Calculated properties

## CO2 (I-42d)
HSE06 results
E_f: -0.93 eV per atom